Simulation summary

substrate-free Hf₀.₅Zr₀.₅O₂ film 8 cation layers thick, cut parallel to the (011) plane of the monoclinic P21/c crystal, interleaved Hf and Zr planes, each face modified by 3 replacement(s) of one O with 2 F per 38 Å² cell by r²SCAN+rVV10 (remark: not checked against measurements) => cation Bader charge averaged over cation layer 7 (layer 1 at the face with the higher vacuum level) 2.70 e, cation Bader charge averaged over cation layer 8 (layer 1 at the face with the higher vacuum level) 2.73 e
a free-standing (101) film of 8 cation layers cut from polar orthorhombic (Pca21) ZrO2, polar axis c, with 1 HCl taken up on each face per 37 Å² cell, faces named by its polarization as cut by r²SCAN+rVV10 (remark: not checked against measurements; the film left that phase as it relaxed, and what it became depends on the search) => mean cation Bader charge QB in cation layer 7 from the positively polarised surface 2.66 e, mean cation Bader charge QB in cation layer 8 from the positively polarised surface 2.64 e
free-standing (101) slab of polar orthorhombic (Pca21) HfO₂ with 12 cation layers, spontaneous polarization along c, positive termination gains 1 F⁻ and negative termination has 1 O swapped for F, both per 36 Å² by r²SCAN+rVV10 (remark: not checked against measurements) => mean cation Bader charge QB in cation layer 7 from the positively polarised surface 2.66 e, mean cation Bader charge QB in cation layer 8 from the positively polarised surface 2.66 e, mean cation Bader charge QB in cation layer 9 from the positively polarised surface 2.66 e, mean cation Bader charge QB in cation layer 10 from the positively polarised surface 2.66 e, mean cation Bader charge QB in cation layer 11 from the positively polarised surface 2.66 e, mean cation Bader charge QB in cation layer 12 from the positively polarised surface 2.62 e